DFT results

Q: What does DFT-HSE06 give for the barium titanium tin oxide Ba2TiSnO6 (P4/mmm)?
A: The calculated direct band gap is 4.356 eV.

Task: estimate the MACE-MPA-0 (machine-learned potential) result for Hg4 Pb1 Se1 Te4 (R3m) (remark: without LO-TO splitting).
Answer: top zone-centre optical mode 138 cm⁻¹